First-principles data

At the r²SCAN+rVV10 level, Sr$_3$Bi$_4$O$_9$ in P2$_1$/m, #11 shows a compression modulus of 58 GPa.

According to r²SCAN+rVV10, dilithium telluride in Pnma, #62 has a compression modulus of 28 GPa.

According to r2SCAN, Rb$_2$GeW$_3$O$_{12}$ in P4$_3$32, #212 has a compression modulus of 138 GPa.

According to r2SCAN, ZnIn4As4Te in Cc has a compression modulus of 54 GPa.

According to r²SCAN+U, GaMoO3 in R-3 has a compression modulus of 217 GPa.

At the r2SCAN level, Sc$_2$MgHfAs$_4$ in I4/mmm, #139 shows a compression modulus of 91 GPa.

At the r²SCAN+rVV10 level, CsCuTiSeS$_2$ in Pnma, #62 shows a compression modulus of 34 GPa.

At the r²SCAN+rVV10 level, Ag$_2$ZnBe$_3$Al$_2$Te$_8$ in P1, #1 shows a compression modulus of 54 GPa.

At the r2SCAN level, K2Br in P63/mmc shows a compression modulus of 7 GPa.

According to r²SCAN+U+rVV10, TiSb(PO$_4$)$_3$ in R$\bar{3}$, #148 has a compression modulus of 64 GPa.

At the r2SCAN level, SnIr$_2$O$_6$ in Pmma, #51 shows a compression modulus of 260 GPa.

According to r2SCAN, Ta$_3$B$_4$As in P$\bar{6}$m2, #187 has a compression modulus of 272 GPa.

According to r²SCAN+U, Mg$_3$MnO$_4$ in I4/mmm, #139 has a compression modulus of 163 GPa.

At the r2SCAN level, CsGaS$_2$-mC64 in C2/c, #15 shows a compression modulus of 30 GPa.

According to r²SCAN+U, MgV2O6 in C2/c has a compression modulus of 60 GPa.

At the r²SCAN+rVV10 level, Ca$_5$Te$_3$ in P4/nmm, #129 shows a compression modulus of 31 GPa.

According to r2SCAN, CdBON in R$\bar{3}$c, #167 has a compression modulus of 129 GPa.

According to r²SCAN+U, NaMn$_2$FeO$_6$ in C2/m, #12 has a compression modulus of 69 GPa.

At the r2SCAN level, Ti$_3$Ga$_2$N$_2$ in I4/mmm, #139 shows a compression modulus of 172 GPa.

According to r2SCAN, PbMgO3 in R3c has a compression modulus of 135 GPa.

At the r2SCAN level, CaSmHf$_3$N$_5$ in P6$_3$mc, #186 shows a compression modulus of 204 GPa.

According to r2SCAN, Sc$_3$TiC$_2$ in P$\bar{3}$m1, #164 has a compression modulus of 98 GPa.

According to r2SCAN, Tl$_4$CdO$_3$ in R$\bar{3}$m, #166 has a compression modulus of 28 GPa.

According to r2SCAN, Nb3Rh2B4 in Immm has a compression modulus of 273 GPa.

According to r²SCAN+U, MnV$_2$O$_7$ in R$\bar{3}$, #148 has a compression modulus of 39 GPa.

According to r2SCAN, NiIn$_2$ in I4/mcm, #140 has a compression modulus of 80 GPa.

According to r2SCAN, Ba$_{13}$Ta$_{16}$O$_{48}$ in P4/mmm, #123 has a compression modulus of 202 GPa.

According to r²SCAN+U+rVV10, Ni$_6$Mo$_2$Sb$_2$O$_{17}$ in R32, #155 has a compression modulus of 92 GPa.

According to r2SCAN, Fe$_{13}$Pt$_3$ in Amm2, #38 has a compression modulus of 192 GPa.

At the r2SCAN level, RbHfAsSe in R3m shows a compression modulus of 48 GPa.

At the r²SCAN+rVV10 level, Pr$_2$SeS$_2$ in I$\bar{4}$2d, #122 shows a compression modulus of 72 GPa.

According to r2SCAN, magnesium hafnate in Pna2$_1$, #33 has a compression modulus of 148 GPa.